compound; case; theory; remark; result
GeSe2 (amorphous); reaction Se-Se + HBr → Se-Br + H-Se of one molecule with one Se-Se bond, at one 2.34 Å bond picked for a low transition state and for a low product, with the attacked Se bonded to 1 Se and 1 Ge, and the leaving Se to 1 Se and 1 Ge at an angle of 101° to the bond; r2SCAN on r2SCAN+rVV10 geometries; "barely checked against measurements; a learned potential made the glass; other bonds change too; probably about 0.2 eV too low, to judge by coupled cluster on molecules; the highest of 2 saddles; counted from a lower form of the glass"; E_TS (vs. free gas + empty glass) 0.97 eV
Ga2O3 (amorphous); reaction Ga-O + H2 → Ga-H + H-O of one molecule with one Ga-O bond, mean of representative bonds, n = 3; rev-vdW-DF2 on r2SCAN+rVV10 geometries; "barely checked against measurements; a learned potential made the glass; probably about 0.2 eV too low, to judge by coupled cluster on molecules; the search is unsure in glasses with a metal; reducing the cations instead may be far more favourable; at some sites the attacked bond doesn't fully break; at some sites a higher saddle may lie on the way"; E_TS (vs. free gas + empty glass) 2.22 eV
bare Ti(0001); reaction TiCl4 → TiCl3* + Cl* (dissociative adsorption), 1.19 nm² cell; rev-vdW-DF2//r2SCAN+rVV10; "r2SCAN+rVV10 missed its lab check on barriers; its electronic state is in doubt; other bonds change too; r2SCAN+rVV10's magnetism here may be an artefact"; "energy of the transition state above the separated reactants -5.27 eV; reverse activation energy 0.30 eV"
amorphous SiOₓ with x = 1.5 (modelled as Si44O66); reaction Si-O + NH3 → Si-NH2 + H-O of one molecule with one Si-O bond, at one 1.63 Å bond picked for a low product, with the attacked Si bonded to 4 O, and the leaving O to 2 Si at an angle of 153° to the bond; r2SCAN+rVV10; "barely checked against measurements; the glass is a bond-switching model; probably about 0.2 eV too low, to judge by coupled cluster on molecules"; "E_TS (vs. free gas + empty glass) 0.81 eV; reaction barrier measured from the molecule's most stable state beside the bond 1.21 eV"